Computed values

Q: What does DFT (r2SCAN) give for beryllium silicate (Be2SiO4) (Pnnm)?
A: The magnetic moment is 0.00 μB/atom.

Task: estimate the DFT (r2SCAN) result for Ti2Fe3Ga (P63/mmc).
Answer: formation energy -0.32 eV/atom